Simulation summary

Y2O2Te in I4/mmm, (100) surface, 5.8 Å film / DFT (LDA) (remark: doubtful: it includes the strain energy of another functional's geometry) / surface energy 1.49 J/m²
zinc-blende AlP in F-43m, (110) surface, 5.8 Å film / DFT (r2SCAN) / surface energy 1.10 J/m²
Pd2SiGe in P2_1, no. 4, (001) facet, 16.1 Å film / DFT-PBE / surface energy 0.72 J/m²
Al3Sb2As in P3m1, (11-20) surface, 6.4 Å film / SCAN (remark: doubtful: it includes the strain energy of another functional's geometry) / surface energy 0.72 J/m²
HfZrSi2 in Pmc21, (010) surface, 10.5 Å film / DFT-PBEsol / surface energy 2.53 J/m²
Co2CdSi in P4/mmm, no. 123, (110) facet, 7.9 Å film / DFT-PBEsol (remark: doubtful: it includes the strain energy of another functional's geometry) / surface energy 1.91 J/m²
beta-brass (CuZn), (110) facet, 14.7 Å film / DFT-PBE / surface energy 1.11 J/m²
Ta2BP in R-3m, no. 166, (11-20) facet, 6.7 Å film / SevenNet-l3i5 (machine-learned potential) / surface energy 2.04 J/m²
L12 TaCo3 in Pm-3m, (111) surface, 8.3 Å film / DFT (r2SCAN) / surface energy 3.10 J/m²
TiSi in Cmmm, (100) surface, 5.5 Å film / LDA (VWN) (remark: doubtful: it includes the strain energy of another functional's geometry) / surface energy 2.06 J/m²
WMoSi4 in C2/m, no. 12, (100) facet, 15.6 Å film / SevenNet-0 (machine-learned potential) / surface energy 1.16 J/m²
zincblende InP in F-43m, no. 216, (110) facet, 10.5 Å film / PBE+D3(BJ) (remark: doubtful: it includes the strain energy of another functional's geometry) / surface energy 0.81 J/m²; vs observed: surface energy 0.86 J/m² ((110) face, fracture surface energy)